Calculated properties

formula, symmetry, system, method, net spin on all the Si atoms [electrons], net spin on all the Te atoms [electrons]
diamond cubic silicon, "Fd-3m, cubic", "monovacancy complexed with a Te substitutional, q = -1, S = 1/2, approximate Cs symmetry", r2SCAN on HSE06 geometries, 0.99, 0.01